compound  space group  functional  remark  hole mass (harmonic mean over directions) [m_e]
strontium scandium niobium oxide (Sr2ScNbO6)  Amm2, #38  revPBE  doubtful  1.512